DFT results

At the r²SCAN level, SrRh2Zn2B (P4/mmm) shows a shear modulus of 68.0 GPa, a Young's modulus of 169 GPa, a Poisson ratio of 0.24, a density of 7.27 g/cm³, a hydrostatic bulk modulus of 105 GPa and a universal anisotropy index of 0.57.